DFT results

When Ti5Ir (space group #65) is calculated with PBEsol, the theoretical Eg is 0.00 eV.